Calculated properties

According to r2SCAN+rVV10//rev-vdW-DF2, the reaction W(C6H6)2* + O* → W(cyclo[CCHCHCHCHCH])(C6H6)* + OH* on W(110) (remark: the same calculation in rev-vdW-DF2 missed its lab check) has an activation energy Ea (reference: reactants adsorbed separately) of 1.44 eV. At the RPBE//rev-vdW-DF2 level, the reaction Al(N(CH3)2)3* + Ni(tmeda)Cl2* → Al(N(CH3)2)3Cl* + Ni(tmeda)Cl* on Al/Ni-terminated NiAl(110) (tmeda: tetramethylethylenediamine) (remark: only an estimate, as no saddle converged) shows an activation energy Ea (reference: reactants adsorbed separately) of 0.94 eV. According to r2SCAN+rVV10//rev-vdW-DF2, the reaction Ru(C6H6)(chd)* + O* → Ru(cyclo[CCHCHCHCHCH])(chd)* + OH* on Ru(0001) precovered with 5.0 O per nm² (1.59 nm² cell, chd: 1,3-cyclohexadiene) (remark: the same calculation in rev-vdW-DF2 missed its lab check on clean surfaces' barriers; the barrier may be too high, as the path starts above the reactants' lowest state; a lower path, on which other bonds change too, may exist) has an activation energy Ea (reference: reactants adsorbed separately) of 1.88 eV. At the RPBE//rev-vdW-DF2 level, the elementary step *RhCl(CO)2 + *BH2 → *Rh(CO)2 + *BH2Cl on the Rh(111) surface shows an activation energy Ea (reference: reactants adsorbed separately) of 0.67 eV. According to rev-vdW-DF2, the reaction CH3CCHCCH* + O* → CH2CCHCCH* + OH* on Mo(321) (remark: this method missed its lab check) has an activation energy Ea (reference: reactants adsorbed separately) of 1.60 eV. At the r2SCAN+rVV10//rev-vdW-DF2 level, H2* + Cl* → HCl* + H* on the silicon-terminated (112) surface of tetragonal WSi2 (remark: the same calculation in rev-vdW-DF2 missed its lab check) shows an activation energy Ea (reference: reactants adsorbed separately) of 1.19 eV. At the RPBE//rev-vdW-DF2 level, the surface reaction H2(ads) + F(ads) → HF(ads) + H(ads) on Ir(111) bearing 7.8 preadsorbed F per nm² (slab area 1.03 × 10⁻¹⁴ cm² per cell) (remark: an adsorbed state may be short-lived) shows an activation energy Ea (reference: reactants adsorbed separately) of 0.16 eV. At the rev-vdW-DF2 level, the reaction TiBr4* + SiH3* → TiBr3* + SiH3Br* on the Si-terminated C54-TiSi2(111) surface (remark: this method missed its lab check) shows an activation energy Ea (reference: reactants adsorbed separately) of 0.40 eV. According to optB88-vdW//rev-vdW-DF2, the reaction N2H4* + Cl* → NH2NH* + HCl* on N/Ti-terminated TiN(100) (remark: the same calculation in rev-vdW-DF2 missed its lab check; freeing the products takes more than this barrier; only an estimate, as no saddle converged; a reactant or product has no intact minimum) has an activation energy Ea (reference: reactants adsorbed separately) of 1.56 eV. At the optB88-vdW//rev-vdW-DF2 level, the surface step MoF5* + SiI3* → MoF4* + SiFI3* on the silicon-terminated (110) face of Mo3Si (remark: the same calculation in rev-vdW-DF2 missed its lab check) shows an activation energy Ea (reference: reactants adsorbed separately) of 1.23 eV. At the RPBE//rev-vdW-DF2 level, the reaction Co(CH3CH(CH2)CH3)Cl* + H* → CoCl* + CH3CH(CH3)CH3* on Al/Co-terminated CoAl(110) (remark: the program warned about an electronic state) shows an activation energy Ea (reference: reactants adsorbed separately) of 0.45 eV. At the RPBE//rev-vdW-DF2 level, the reaction CuCl* + Al* → AlCl* + Cu* on Al-terminated θ-CuAl2(001) (remark: the saddle is only one stage's, and another may be higher; DFT didn't follow the whole path) shows an activation energy Ea (reference: reactants adsorbed separately) of 0.54 eV.